Simulation summary

Crystal	System	Method	Remark	Result
(0001)-oriented α-Al2O3 with its surface hydroxylated to 15.3 bridging OH per nm²	Cl atom (bonded to Mo; one of 3 alike) of intact adsorbed MoOCl4, θ = 0.73 nm⁻²	HSE06 ΔSCF on r2SCAN+rVV10 geometries	not checked against measurements; a bond of the surface opens; less sure, as electrons probably drifted into a level that the hole pulls down; a charge-transfer final state, so the main line may lie higher	Cl 2p3/2 binding energy minus that of Cl bonded to Mo in gaseous MoOCl4 -2.92 eV
bare RuAl(110) surface	Cl atom (bonded to Si; one of 2 alike) of intact adsorbed Si2Cl6, θ = 1.00 nm⁻²	PBEsol ΔSCF on r2SCAN+rVV10 geometries	not checked against measurements; at best metastable, as a reacted form is lower; a charge-transfer final state, so the main line may lie higher	Cl 2p3/2 BE shift (after adding the work function of the surface without adsorbates, reference: Cl attached to Si in Si2Cl6 vapor) -1.23 eV
bare amorphous InGaZnO4 substrate	Cl atom (bonded to Ga of the surface) of reacted Si2Cl6 (split into Cl5Si2 (on O and Zn) and Cl (on Ga)), θ = 0.86 nm⁻²	PBEsol ΔSCF on r2SCAN+rVV10 geometries	not checked against measurements; one small patch, and a learned potential made the glass; other products may be lower	Cl 2p3/2 binding energy minus that of Cl bonded to Si in gaseous Si2Cl6 -1.78 eV
AlN(0001), with NH2 on three in four of the top Al atoms and NH3 on the rest	Cl atom (bonded to Hf; accepting an H bond from N; one of 4 alike) of intact adsorbed HfCl4, coverage 1.00 per nm²	r2SCAN ΔSCF on r2SCAN+rVV10 geometries	not checked against measurements; the slab has an unscreened polarization field	Cl 2p3/2 binding energy minus that of Cl bonded to Hf in gaseous HfCl4 -4.67 eV; initial-state part of BE(Cl 2p3/2) − BE(2p3/2 of Hf-bonded Cl in HfCl4 gas) -3.46 eV; final-state component ΔE_final of the Cl 2p3/2 shift from Cl bonded to Hf in HfCl4 gas -1.21 eV